Computed values

formula  system  method  remark  result
polar orthorhombic (Pca21) ZrO2 with Al on 3.12% of the cation sites and Cl on 1.56% of the anion sites  stress-free, one quasi-random Zr31AlO63Cl cell, lowest unconstrained path found for polarization reversal in 32 formula units  HSE06 on r²SCAN+rVV10 geometries  not checked against measurements  energy barrier to polarisation reversal, ΔE_b 32.1 meV per formula unit
gas-phase reaction TiH₂F₂ + H₂ → TiH₃F + HF  -  collision-limit rate theory on PBE0-D3(BJ)//ωB97X-D3(BJ)  the same calculation in ωB97M-V missed its lab check on rates; no saddle was found, and the real rate may be far lower  common logarithm of an upper bound on the second-order rate coefficient in cm³ molecule⁻¹ s⁻¹ at 100 °C in the infinite-pressure limit -39.0; common logarithm of an upper bound on the second-order rate coefficient in cm³ molecule⁻¹ s⁻¹ at 200 °C in the infinite-pressure limit -32.5; common logarithm of an upper bound on the second-order rate coefficient in cm³ molecule⁻¹ s⁻¹ at 300 °C in the infinite-pressure limit -28.2; common logarithm of an upper bound on the second-order rate coefficient in cm³ molecule⁻¹ s⁻¹ at 400 °C in the infinite-pressure limit -25.3
the reaction HI* → H* + I* on Rh(111) precovered with 1.9 (MeCp) per nm²  1.57 nm² cell  rev-vdW-DF2  this method missed its lab check on clean surfaces' barriers; any barrier to entering the layer is left out; the saddle is mainly another motion than the bond's breaking  transition-state energy referenced to the vapor-phase reactant -0.64 eV
RuCl₂(CO)₃* → RuCl₂(CO)₂* + CO* on Al/Ru-terminated RuAl(110)  -  harmonic transition-state theory on rev-vdW-DF2  this method missed its lab check on barriers; the barrier may be too low, as DFT didn't follow the whole path; it probably has a faster way to split  log10 k_f(200 °C) in s⁻¹ 9.9; log10 k_f(300 °C) in s⁻¹ 10.4; log10 k_f(400 °C) in s⁻¹ 10.8; base-10 logarithm of the per-site reverse rate constant in s⁻¹ at 300 °C and unit coverages 3.4; base-10 logarithm of the reactive sticking coefficient at 300 °C 0.0